{"compound": "ordered WSe₁.₅Te₀.₅", "space_group": "C2/m", "system": "2D sheet, 2 monolayers", "method": "rev-vdW-DF2", "hole mass (harmonic mean over directions) [m_e]": 1.098}
{"compound": "ZrNb₅CN₅", "space_group": "P3m1", "method": "DFT (PBEsol)", "lattice constant a [Å]": 3.004, "lattice constant c [Å]": 16.47}